Formula, Symmetry, Case, Method, Result
TiRh₂Au, P4/mmm, -, DFT-r2SCAN, reflectance dip wavelength 420 nm; reflectance R(λ_dip) 66 %
KAsBr₃, C2/m, -, r²SCAN+rVV10, average volume per atom 37.7 Å3/atom
In₃Ga₁₂Sn, P4/mmm, -, DFT-r2SCAN, V_zz(Sn) 9.46 ×10²¹ V/m²; EFG asymmetry parameter η at the Sn site 0.00
Ba4FeTa10O30, Imm2, -, r²SCAN+U, Fe spin moment magnitude (with SOC) 3.53 μB; total m_s (with SOC) 4.00 μB per formula unit
Ca2Ir4SnGe3, P-4m2, 119Sn Mössbauer spectrum, DFT-r2SCAN, Sn isomer shift δ (vs. CaSnO₃ or SnO₂) 1.53 mm/s; tin quadrupole splitting Δ 0.91 mm/s; V_zz(Sn) -11.0 ×10²¹ V/m²; EFG asymmetry parameter η at the Sn site 0.00
Zr₃Bi₂Sb, Cmcm, -, r²SCAN+rVV10, E_f -0.63 eV atom⁻¹
FeNi₃, P4/mmm, -, DFT-r2SCAN, imaginary part of the interband dielectric function at 3 eV 12; imaginary part of the interband dielectric function at 5 eV 4.8
C₇H₈Cl₃N₄ORe, P1̄, -, r²SCAN+rVV10, VB1–VB2 splitting 0.00 eV
LaRh₂Al₅, Immm, -, DFT-r2SCAN, V_zz(La) 15.1 ×10²¹ V/m²; EFG asymmetry parameter η at the La site 0.14; magnitude of e²qQ/h at the La site 75.1 MHz; frequency of the uppermost La NQR line 16.1 MHz; V_zz(Rh) 1.69 ×10²¹ V/m²; EFG asymmetry parameter η at the Rh site 0.26
Ca2RhGe2, C2/m, -, DFT-r2SCAN, Rh 4d PDOS per atom integrated over occupied states 8.5; occupied Rh 4d band centre relative to E_F -2.57 eV; Ge 4s PDOS per atom integrated over occupied states 1.6; occupied Ge 4s band centre relative to E_F -8.51 eV; Ge 4p PDOS per atom integrated over occupied states 3.4; occupied Ge 4p band centre relative to E_F -2.43 eV
Mn₂InO₅, Cmcm, -, r²SCAN+U, largest spin magnetic moment in an atom-centered sphere 3.05 μB; energy of the lowest competing magnetic order relative to the lowest altermagnetic order -22 meV per magnetic atom
NdPtAl, Pnma, -, DFT-r2SCAN, absorption cross section per unit volume of a small sphere in water from 400 to 700 nm 21 μm²/μm³; absorption cross section per unit volume of a small sphere in water from 700 to 1350 nm 4.8 μm²/μm³